Simulation summary

We ran PBE+D3(BJ) on WMo2VSeO7 in Cm and found that its formation enthalpy is -1.7 eV/atom. When ZnPbS$_2$ in R3m is calculated with r2SCAN (remark: doubtful: it includes the strain energy of another functional's geometry), the formation enthalpy is -0.7 eV/atom.